DFT-r2SCAN gives InGaZnO4 (R3m) with Y on 25% of the Zn sites (3.1×10²¹ cm⁻³) (crystal with Ga and Zn in separate layers, periodic array of neutral dopants, at the undoped r2SCAN lattice, no spin-orbit coupling) (remark: not checked against measurements) a Fermi level above the conduction band edge (undoped host with as many electrons in jellium) of 1.997 eV.
DFT-PBEsol gives wurtzite-type ZnO substituted with sodium on 4.17% of the cation sites and compensating oxygen vacancies on 2.08% of the oxygen sites (fully relaxed, single Zn₄₆Na₂O₄₇ SQS, single domain) (remark: not checked against measurements) a piezoelectric constant e33 of 1.23 C/m², a piezoelectric constant e31 of -0.62 C/m², a piezoelectric constant e15 of -0.47 C/m² and a piezoelectric constant e31,f of a clamped film of -1.26 C/m².
r²SCAN+rVV10 predicts that a single Sc adatom on free-standing monolayer h-BN with an H-terminated six-atom ring vacancy (6 rim atoms, one H each) (remark: this method missed its lab check) has a binding energy (at its deepest site, against the free atom, positive if bound) of 0.82 eV, an energy relative to the free atom (at the transition state for passing through) of -0.26 eV, an energy relative to bulk Sc (at its deepest site) of 3.38 eV, an energy relative to bulk Sc (at the transition state for passing through) of 3.94 eV, an energy relative to an adatom on the pristine sheet (at its deepest site) of -0.17 eV and an energy relative to an adatom on the pristine sheet (at the transition state for passing through) of 0.39 eV.
DFT-PBEsol gives wurtzite AlN with Zn on 8.33% of the cation sites and O on 8.33% of the anion sites (stress-free, one quasi-random Al44Zn4N44O4 cell) (remark: not checked against measurements) a lattice constant a of 3.121 Å and a lattice constant c of 5.002 Å.
transition-state theory on HSE06-D3(BJ)//r²SCAN+rVV10 predicts that the reaction HfCl4 → HfCl3* + Cl* at a full inhibitor layer of ethanethiol (bound by EtSH + OH* → C2H5S* + H2O; 3.3 per nm²) on amorphous HfO2 with 6.7 OH per nm² (1.19 nm² cell, gas at 10 Pa) (remark: not checked against measurements; from a constrained structure, not a true saddle; one patch of a glass that a learned potential made; the product can fall back, so it assumes a further step that takes 1 s; the top may be a constrained point on the way into the layer; with estimated vibrations) has a log10 of the net rate per site in s⁻¹, ignoring competing reactions (150 °C) of -2.6, a log10 of the net rate per site in s⁻¹, ignoring competing reactions (250 °C) of -1.9 and a log10 of the net rate per site in s⁻¹, ignoring competing reactions (350 °C) of -2.4.
DFT-r2SCAN gives a freestanding 0.81-nm-diameter nanowire oriented along the [100] direction of cubic RuSi in Pm3̄m (12-atom Ru₆Si₆ repeat unit) (remark: magnetic here, unlike the bulk, perhaps spuriously; functionals differ widely on its moments; its moments gain little, and may vanish with more k-points) a largest atomic magnetic moment of 0.14 μB, a lowest atomic magnetic moment (negative if opposed to the largest) of -0.01 μB and a net sum of the atomic magnetic moments (per 12-atom cell) of 0.55 μB.
PW6B95-D3(BJ)//ωB97X-D3(BJ) predicts that the gas-phase reaction Hf(CH3O)3Cp + Si(OH)(NH2)3 → Hf(OSi(NH2)3)(CH3O)3 + CpH (second reactant: a molecular model of a silanol on nitride; surface modeled: silicon nitride) (remark: not checked against measurements; the new group bends back onto the metal, which a surface may not allow) has a reaction enthalpy at 298 K of -14.5 kJ/mol.
r²SCAN ΔSCF on r²SCAN+rVV10 geometries predicts that a C atom (bonded to 2 H and 2 C; one of 2 alike) of intact adsorbed BuSH on clean TiN(100) (adsorption density 0.86 nm⁻²) (remark: not checked against measurements) has an initial-state part of the C 1s shift (relative to C bonded to 2 H and 2 C in gaseous BuSH, 1.52 and 1.53 Å from its heavy neighbours, after adding the adsorbate-free surface's work function) of 0.36 eV.
PBEsol ΔSCF on r²SCAN+rVV10 geometries predicts that an F atom (bonded to Mo, and to Al of the surface; F-Mo 2.26 Å, F-surface Al 1.81 Å; one of 2 alike) of intact adsorbed MoF6 on clean RuAl(110) (adsorption density 1.00 nm⁻²) (remark: its lab check passed, but had no case like this; partly dissociated, with a bond stretched by over 18%; at best metastable, as a reacted form is lower) has a core-level F 1s binding energy (from the Fermi level, calibrated to one measured line) of 684.27 eV.
ωB97M-V/SMD//B3LYP-D4 predicts that the aqueous cleavage of the Hf-N bond of Hf(OH)3-NH2 (a cluster model of the oxidised surface of a nitride of Hf) by H2O2 (keeping its O-O bond) (3 further explicit waters, etchant at 1 mol/L, a path on which the metal first binds the new group) (remark: this method missed its lab check; includes the metal's uptake of water; the metal may hold too few waters) has a Gibbs energy of the third intermediate relative to the separated reactants (with the bond whole and a new group other than water on the metal, 25 °C) of -140.3 kJ/mol, a Gibbs energy of the fourth transition state relative to the separated reactants (Hf-N breaks, 25 °C) of -89.3 kJ/mol and a Gibbs energy of the product complex relative to the separated reactants (25 °C) of -121.8 kJ/mol.
ωB97M-V//ωB97X-D3(BJ) predicts that the gas-phase dissociation Me2C=CH2⁺ → CH3C(CH)CH3 + H⁺ (parent molecule: isobutene) (remark: not checked against measurements) has a dissociation energy at 0 K of 9.32 eV.
rev-vdW-DF2 predicts that a single Pt-for-Al substitution 2.1 Å under the mixed Al–Co termination of CoAl(110) (remark: this method missed its lab check on pure metals; reference state: run without spin, though it may be magnetic) has a segregation energy (from the like site 4.1 Å deep, negative if this site is favored) of -0.19 eV.
harmonic transition-state theory on optB88-vdW//rev-vdW-DF2 predicts that the reaction CH3NCH* → CH3NC* + H* on Si-terminated C49-TiSi2(021) (axes a < c < b) (remark: the same calculation in rev-vdW-DF2 missed its lab check on barriers) has a log10 of the forward rate constant in s⁻¹ (200 °C) of 5.9, a log10 of the forward rate constant in s⁻¹ (300 °C) of 7.1, a log10 of the forward rate constant in s⁻¹ (400 °C) of 7.9 and a log10 of the backward rate constant in s⁻¹ (300 °C, per site at unit coverages) of 9.1.
TASK gives cubic TiRe in Pm3̄m (remark: not checked against measurements) a ballistic conductance per area (across the (001) plane) of 1.22 ×10¹⁵ S/m², a ballistic conductance per area (across the (110) plane) of 1.19 ×10¹⁵ S/m², a ballistic conductance per area (across the (111) plane) of 1.19 ×10¹⁵ S/m² and a ballistic conductance per area (mean over all planes) of 1.20 ×10¹⁵ S/m².
binary-encounter-Bethe (BEB) theory on Hartree-Fock orbitals with an ωB97M-V threshold gives gaseous InCl3(PMe3) (name: trichloro(trimethylphosphine)indium) (remark: not checked against measurements) a peak total electron-impact ionization cross section of 24.0 Å² and an electron energy at the peak of the ionization cross section of 73 eV.
ωB97M-V//ωB97X-D3(BJ) gives the gas-phase dissociative electron attachment e⁻ + Ni(EtCp)F → Ni(EtCp)⁻ + F (remark: not checked against measurements; a ground state's spin is unsure) a thermochemical threshold energy at 0 K of 4.60 eV.